Crystal; Space group; Theory; Remark; Magnetic moment [μB per atom]
Li2HgSnTe4; I-42m; HSE06+D3; -; 0.0
MgRh2Ge; Fm-3m; r2SCAN; -; 0.0
Mg3Al4Mo(HPO4)4(PO4)4·8H2O; P1; r2SCAN; the magnetic order is undecided; 0.0
AlTi4N3; P63/mmc; PBEsol; -; 0.0
Hf2NbTl; P4/mmm; r2SCAN; -; 0.0
Mg15HgSn16As16P16; C2; HSEsol; -; 0.0
NaZn2GaSe4; I-4; r²SCAN+rVV10; -; 0.0
ScTi2PN; Cmcm; r2SCAN; -; 0.0
CaCO3; P-1; r2SCAN; -; 0.0
K6BaBr8; Fm-3m; r²SCAN+rVV10; -; 0.0
Bi8HgGe7Se20; P3m1; LDA; -; 0.0
RbAu3Se2; P-3m1; r2SCAN; -; 0.0